First-principles data

Task: estimate the r²SCAN+rVV10 result for (2,4-dimethylpentadienyl)(ethylcyclopentadienyl)ruthenium adsorbed on a full inhibitor layer of (dimethylamino)trimethylsilane (bound by SiMe3(NMe2) → SiC5H14N* + ½ H2; 1.9 per nm²), less one molecule per cell, on bare ruthenium(0001) (1.57 nm² surface unit cell) (remark: not checked against measurements).
Answer: molecular adsorption energy (negative if bound) -1.43 eV

Task: estimate the r²SCAN+rVV10 result for MoO2Cl2 adsorbed on a full inhibitor layer of diethyl sulfide (bound by Et2S → C2H5S* + C2H5*; 2.2 per nm²), less one molecule per cell, on bare TiN(100) surface (1.78 nm² surface unit cell) (remark: not checked against measurements).
Answer: molecular adsorption energy (negative if bound) -4.53 eV

Q: What does rev-vdW-DF2//r²SCAN+rVV10 give for dichlorobis(cyclopentadienyl)hafnium adsorbed on Cu2O(100) with 5.6 bridging OH per nm² (a model of copper's native oxide) (1.43 nm² cell) (remark: not checked against measurements)?
A: The molecular adsorption energy (negative if bound) is -0.94 eV.

Task: estimate the ωB97M-V//r²SCAN+rVV10 result for tetrakis(dimethylamido)hafnium adsorbed on a full inhibitor layer of bis(dimethylamino)dimethylsilane (bound by SiMe2(NMe2)2 + H* → SiC4H12N* + C2H7N; 3.1 per nm²), less one molecule per cell, on non-crystalline Ta2O5 with 4.7 surface OH groups per square nanometer (1.27 nm² surface unit cell) (remark: not checked against measurements; one patch of a glass that a learned potential made; the slab has a lower form).
Answer: molecular adsorption energy (negative if bound) -1.03 eV

Q: What does optB88-vdW//r²SCAN+rVV10 give for bis(ethylbenzene)molybdenum adsorbed on a full inhibitor layer of butylphosphonic acid (bound by BuPO3H2 + OH* → PC4H10O3* + H2O; 3.4 per nm²), less one molecule per cell, on non-crystalline SiO2 with 4.1 surface OH groups per square nanometer (1.45 nm² surface unit cell) (remark: not checked against measurements; a better pose may have been missed; one patch of a glass that a learned potential made; the slab has a lower form)?
A: The molecular adsorption energy (negative if bound) is -1.21 eV.

Q: What does rev-vdW-DF2//r²SCAN+rVV10 give for MoCl5 adsorbed on a full inhibitor layer of butyl(dimethylamino)dimethylsilane (bound by SiMe2(nBu)(NMe2) + H* → SiC6H15* + C2H7N; 2.7 per nm²), less one molecule per cell, on non-crystalline Al2O3 with 7.2 surface OH groups per square nanometer (1.11 nm² surface unit cell) (remark: not checked against measurements; one patch of a glass that a learned potential made; the reference layer relaxed to a lower form; the slab has a lower form)?
A: The molecular adsorption energy (negative if bound) is -0.98 eV.

Task: estimate the optB88-vdW//r²SCAN+rVV10 result for MoO2Cl2 adsorbed on a full inhibitor layer of phenol (bound by phenol → C6H5O* + ½ H2; 2.6 per nm²), less one molecule per cell, on bare molybdenum(110) (1.54 nm² surface unit cell) (remark: not checked against measurements).
Answer: molecular adsorption energy (negative if bound) -4.66 eV

Q: What does optB88-vdW//r²SCAN+rVV10 give for (cyclopentadienyl)tris(dimethylamido)hafnium adsorbed on a full inhibitor layer of bis(dimethylamino)dimethylsilane (bound by SiMe2(NMe2)2 + H* → SiC4H12N* + C2H7N; 1.7 per nm²) on non-crystalline HfO2 with 6.7 surface OH groups per square nanometer (1.19 nm² surface unit cell) (remark: not checked against measurements; one patch of a glass that a learned potential made)?
A: The molecular adsorption energy (negative if bound) is -1.01 eV.

Task: estimate the optB88-vdW//r²SCAN+rVV10 result for MoO2Cl2 adsorbed on a full inhibitor layer of HCOOH (bound by HCOOH + NH2* → CHO2* + NH3; 4.3 per nm²), less one molecule per cell, on amorphous Si3N4, surface groups: 4.3 NH2/nm² + 4.3 NH/nm² (1.16 nm² surface unit cell) (remark: not checked against measurements; one patch of a glass that a learned potential made; the slab has a lower form).
Answer: molecular adsorption energy (negative if bound) -1.09 eV

Task: estimate the r²SCAN+rVV10 result for bis(ethylcyclopentadienyl)ruthenium adsorbed on a full inhibitor layer of 2,2,6,6-tetramethyl-3,5-heptanedione (enol) (bound by Hthd → C11H19O2* + ½ H2; 1.3 per nm²), less one molecule per cell, on bare Cu(111) (1.48 nm² cell) (remark: not checked against measurements; the inhibitors move aside, over an unknown barrier).
Answer: molecular adsorption energy (negative if bound) -1.18 eV

Q: What does optB88-vdW//r²SCAN+rVV10 give for bis(ethylbenzene)molybdenum adsorbed on a full inhibitor layer of trimethoxy(propyl)silane (bound by Si(nPr)(OMe)3 → SiC5H13O2* + CH2O* + ½ H2; 2.0 per nm²) on bare tungsten(110) (1.48 nm² surface unit cell) (remark: not checked against measurements; the reference layer relaxed to a lower form)?
A: The molecular adsorption energy (negative if bound) is -1.08 eV.

Task: estimate the r²SCAN+rVV10 result for tetrakis(dimethylamido)titanium adsorbed on non-crystalline TiO2 with 4.1 surface OH groups per square nanometer (1.46 nm² surface unit cell) (remark: not checked against measurements; one patch of a glass that a learned potential made).
Answer: molecular adsorption energy (negative if bound) -1.97 eV